Simulation summary

FeNi [Pmmn], (1 0 0) surface, 7.5-Å-thick slab; MEAM (force field); γ_surf 2.20 J/m2
SnZrMn₂O₆ [R3]; PET-OMat-S (machine-learned potential) (remark: not the ground state); VRH shear modulus G 70.77 GPa; E_VRH 184.9 GPa; maximum zone-centre phonon frequency ω_max of the modelled cell 679.2 1/cm; ΔE_mix vs. R3c MnZrO₃ and R3c MnSnO₃ -0.259 meV atom⁻¹; Poisson's ratio (Voigt–Reuss–Hill average) 0.306; longitudinal sound speed in the polycrystalline material 6.753 km/s
PbLiOI [C2/m], (0 1 0) surface, 6.1-Å-thick slab; HSE06@PBE; E_vac − E_VBM 6.34 eV
SnGeSeTe [Pm], nanosheet, layer count 1; r²SCAN+rVV10; mean nearest-neighbour distance 2.665 Å; vertical height h between the lowest and highest atoms 2.871 Å; lattice parameter a 4.187 Å; b-axis length 4.463 Å
SnMg₂SiN₄ [Pm]; MACE-MPA-0 (machine-learned potential); ΔE_mix vs. P3m1 MgSiN₂ and P3m1 MgSnN₂ -26.75 meV atom⁻¹
hcp elemental rhodium, (0001) surface, 17.5-Å-thick slab; DFT (PBE); electronic density of states near the Fermi level (within about 0.2 eV) 1.896 states/eV per atom
CdCs₄AsP [R3m], (112̄0) surface, 12.4-Å-thick slab; r2SCAN meta-GGA; electron affinity (EA) 1.52 eV
cesium silicofluoride (Cs₂SiF₆) [Fm3̄m], (1 1 0) surface, 6.3-Å-thick slab; MS2; calculated direct gap E_g,dir 7.005 eV
cubic gallium monophosphide, substitutional Pb impurity at the Ga site (Pb_{Ga}), sublattice concentration 1/16; DFT (PBE); lattice parameter a 5.559 Å; mean distance between the dopant and its 4 nearest neighbours 2.684 Å; volume change per atom 2.998 %
Zn₃MgS₄ [P3m1], (112̄0) surface, 3.8-Å-thick slab; HSE06@PBE; E_vac − E_VBM 7.24 eV
SiH [P3̄m1], nanosheet, layer count 1; DFT-LDA; cleaving energy 0.14 J/m2
B2 FeCo [Pm3̄m]; DFT (PBEsol); average band velocity magnitude at E_F 4.009 10⁵ m/s; near-E_F spin polarization -55.24 %; maximum spin magnetic moment on a single atom 2.766 μB; vs expt.: ordered moment 3.05 μB (ordered CsCl type, for Fe, approximate)